Calculated properties

When Ag replacing Zn (AgZn) in MgZn<sub>2</sub>Se<sub>3</sub> (space group No. 9) is calculated with r2SCAN, against HSE06's band edges, the acceptor level above the VBM is 0.94 eV and the depth of the deepest CTL from the closest band edge is 0.94 eV.

When the Si interstitial (Si<sub>i</sub>) in D03-ordered Fe<sub>3</sub>Co is calculated with r²SCAN, the V(host + one Si atom) − V(host) is 20.1 Å3 and the net cell magnetic moment change ΔM for one added Si atom is -0.03 μ_B.

When the (001) surface of Pt2Mo-type VNi2 (space group Immm) (no spin) is calculated with r2SCAN+rVV10, the E<sub>vac</sub> − E<sub>F</sub> is 5.01 eV.

When magnesium zirconium molybdate (space group No. 33) is calculated with r²SCAN, the net magnetic moment μ is 0.00 Bohr magnetons per atom.

We ran r2SCAN+rVV10 on Sr3InO (space group Pm-3m) and found that its ρ is 4.71 g cm⁻³, its E<sub>compound</sub> − E<sub>competing</sub> phases is -14 meV/atom, its cohesive energy is 3.76 eV per atom and its total DOS at the Fermi energy is 0.37 per eV per atom.

When LaNiSi<sub>2</sub> (space group No. 63) is calculated with r²SCAN, the volume is 18.0 Å³/atom.

We ran HSE06 on Li<sub>6</sub>Zn<sub>3</sub>(BO<sub>3</sub>)<sub>4</sub> (space group No. 2) and found that its theoretical minimum direct energy gap is 5.92 eV.

When Mg<sub>3</sub>In<sub>2</sub>S<sub>6</sub> (space group No. 146) is calculated with r²SCAN, the electronic part of the relative permittivity at the r²SCAN level is 4.44.

When GaTi8N4 (space group I4/m) is calculated with r²SCAN, the bulk modulus B is 181 GPa.

We ran r²SCAN on cesium ruthenate(VI) (space group No. 62) and found that its elongation of the Wulff shape is 1.05, its Wulff shape flatness is 1.1, its average surface energy of the equilibrium crystal shape is 0.23 J m⁻² and its formation energy of a 5 nm nanoparticle is -1.459 eV per atom.

We ran r²SCAN on Tc<sub>2</sub>Fe<sub>7</sub> (space group No. 164) (remark: the magnetic order is undecided) and found that its maximum local magnetic moment is 2.72 μ_B, its saturation magnetization is 1.81 T, its magnitude of the spin polarization at the Fermi level is 22 % and its energetic preference for ferromagnetism over the lowest-lying alternative ordering is 1 meV per magnetic atom.

We ran r2SCAN+U on Ag<sub>3</sub>V<sub>4</sub>O<sub>12</sub> (space group No. 1) and found that its volume is 12.8 Å³/atom.

When AgZn2BO4 (space group I-42m) is calculated with a learned potential, on slabs that it relaxed and DFT didn't, the average surface energy of the equilibrium crystal shape from slabs relaxed with a machine-learned potential rather than DFT is 1.097 J m⁻², the percentage area of the dominant form in the equilibrium habit, from slabs optimised with a machine-learned interatomic potential and not DFT is 39 %, the flatness of the Wulff polyhedron based on surface slabs relaxed only with a machine-learned force field is 1.09, the Wulff shape elongation (MLIP-relaxed slabs, no DFT relaxation) is 1 and the sphericity of the equilibrium crystal shape from slabs relaxed with a machine-learning potential rather than DFT is 0.92.

We ran r²SCAN on Zn<sub>2</sub>BeO<sub>3</sub> (space group No. 36) and found that its volume is 9.8 Å³/atom.

We ran PBEsol on Sr4NiZn3 (space group Pmm2) and found that its ρ is 4.40 g cm⁻³, its E<sub>compound</sub> − E<sub>competing</sub> phases is 31 meV/atom and its total DOS at the Fermi energy is 0.65 per eV per atom.

We ran r²SCAN on MgAl<sub>2</sub>Ge<sub>2</sub> (space group No. 164) and found that its formation enthalpy is -0.13 eV per atom.